Ba2VO4 in P21/c; r²SCAN+U; volume per atom 17.3 Å³/atom